First-principles data

Calculations on InGaAl4Sb4As2 (Cm, no. 8) with HSE06 yield a theoretical band-gap energy of 0.84 eV.

Calculations on the (110) surface of ordered RuGe0.5Si0.5 (Fm-3m, no. 225) (4.2 Å film) with TM (remark: doubtful) yield an electronic density of states near the Fermi level (within about 0.2 eV) of 0.874 states/eV per atom.

With PBEsol, we obtain for NbCoNiAl (F-43m) a bulk elastic modulus of 203 GPa.

With SevenNet-l3i5 (machine-learned potential), we obtain for Pb substituting for Si (9-fold site) in ScRh3Si7 (R-3c, no. 167) (1 in 28) a ΔE_sub of 2.17 eV.

Calculations on the (010) surface of ZnGePAs (Cc, no. 9) (3.9 Å film) with r2SCAN yield an electron affinity (EA) of 4.37 eV.

With HSE06, we obtain for ordered Na0.25Li0.75N3 (C2/m, no. 12) (remark: doubtful: it includes the strain energy of another functional's geometry) an energy relative to the composition-weighted average of LiN3 and NaN3 in their C2/m forms of 11.87 meV/atom.

Calculations on a neutral Zr-on-Hf antisite (site 2 of 2) in Hf3Zr2S8Te2 (P-3m1) (45-atom cell, from the pure elements) with optB88-vdW (remark: doubtful: it includes the strain energy of another functional's geometry) yield a defect formation enthalpy ΔHf of 0.17 eV.

With PBEsol, we obtain for Ta3Al2 (P4/mbm, no. 127) a theoretical band-gap energy of 0.00 eV.

With PET-OMat-S (machine-learned potential), we obtain for AgRh5Co6Al4 (Cm, no. 8) a formation energy of -0.32 eV atom⁻¹.

With HSEsol, we obtain for CdHgZn6Te7Se (Cm, no. 8) a theoretical band-gap energy of 1.13 eV.

Calculations on an atomically thin sheet of TaSn3S2Se6 (P2/m, no. 10) (1 layer) with TM (remark: doubtful: it includes the strain energy of another functional's geometry) yield a formation energy of -0.50 eV atom⁻¹.

Calculations on Ag substituting for Au (site 2 of 3) in Sr2Au4ZnAl3 (P-4m2, no. 115) (12.5% Ag) with HSE06 yield an electronic density of states near the Fermi level (within about 0.4 eV) of 0.439 states/eV per atom.

Calculations on Au substituting for Ag (site 3 of 3) in Ag3Cu (P4/nmm, no. 129) (1 in 24) with optPBE-vdW (remark: doubtful: it includes the strain energy of another functional's geometry) yield a ΔE_sub of -0.28 eV.

Calculations on BeP2 (beryllium diphosphide) (P4_12_12, no. 92) with PBEsol yield a formation energy of -0.32 eV atom⁻¹.

With HSE06, we obtain for Sc4Zr5 (I4/mmm, no. 139) a theoretical band-gap energy of 0.00 eV.

With HSE06, we obtain for moganite (silicon dioxide) (C2/c, no. 15) a theoretical max. energy gap near EF of 7.795 eV and a theoretical energy separation between the highest filled and lowest empty states of 7.795 eV. Measurements on SiO2 (phase not stated) find a band gap of 9.0 eV (indirect).

Calculations on wurtz-stannite Cu2HgSiSe4 with M05-2X yield a theoretical max. energy gap near EF of 3.673 eV and a theoretical energy separation between the highest filled and lowest empty states of 3.673 eV.

Calculations on LiIrBi2O6 (R3, no. 146) with PBEsol yield an electronic density of states near the Fermi level (within about 0.4 eV) of 0.469 states/eV per atom.

With WC, we obtain for the (110) surface of ZnAl3 (P4/mmm, no. 123) (6.0 Å film) a vacuum work function of 4.50 eV.

With r²SCAN+rVV10, we obtain for Cr substituting for Zn in zincite (zinc(II) oxide) (1 in 24) (remark: doubtful: the moment doesn't fit the electron count, so bands are partly filled on this k-mesh) a theoretical max. energy gap near EF of 0.821 eV and a theoretical energy separation between the highest filled and lowest empty states of 0.000 eV. In experiments on undoped ZnO (adamantine, P63mc), the band gap is 3.3 eV (300 K).

Calculations on a sheet of HfPt3S8 (C2/m) (2 layers) with TASK yield an ionization energy of 6.41 eV.

Calculations on a (100) film of Mg2ScSn3 (about 9 Å thick ({110} on the underlying tetragonal axes), with Cd for the outermost Mg) with r2SCAN (remark: doubtful) yield an electronic density of states near the Fermi level (within about 0.2 eV) of 0.577 states/eV per atom.

With HSE06, we obtain for the (11-20) surface of MgPbSnSe3 (P3m1, no. 156) (6.2 Å film) an ionization energy of 4.85 eV.

With SG4, we obtain for the (100) surface of Ag2GeS2Te (Imm2, no. 44) (6.2 Å film) an electron affinity (EA) of 4.26 eV.

Calculations on ordered In1.5Ga0.5S3 (P1, no. 1) with PBEsol yield a direction-averaged hole mass mh (harmonic mean) of 0.642 m_0 and a median optical excitation energy of 5.292 eV.

With vdW-DF2, we obtain for a neutral Sr vacancy in Sr2GaTaO6 (strontium gallium tantalate) (Fm-3m, no. 225) (40-atom cell, from the pure elements) (remark: doubtful: it includes the strain energy of another functional's geometry) a defect formation enthalpy ΔHf of 8.52 eV.

With LDA, we obtain for the (110) surface of Sc3Zr (P4/mmm, no. 123) (4.5 Å film) (remark: doubtful: it includes the strain energy of another functional's geometry) a specific surface energy of 1.38 J/m².

Calculations on the (100) surface of BaAu2ZnIn (I-4m2) (6.7 Å film) with vdW-DF-cx (remark: doubtful: it includes the strain energy of another functional's geometry) yield a specific surface energy of 1.03 J/m².

With r2SCAN, we obtain for MnFe3Ni3 (R3m, no. 160) an electronic density of states near the Fermi level (within about 0.4 eV) of 0.923 states/eV per atom, an electron spin polarization in an energy window around EF of -40.23 % and a largest local spin magnetic moment μ_spin of 2.735 Bohr magnetons.

Calculations on the (100) surface of TaAuAl (P4/nmm, no. 129) (8.5 Å film) with r²SCAN+SOC yield a vacuum work function of 4.07 eV.

With MS-PBEl, we obtain for W substituting for Ti in L12 TiPd3 (Pm-3m) (1 in 8) (remark: doubtful: it includes the strain energy of another functional's geometry) a ΔE_sub of 3.51 eV.

Calculations on the (11-20) surface of Ru2RhCoAl4 (R3m, no. 160) (4.2 Å film) with LDA yield a theoretical band-gap energy of 0.00 eV.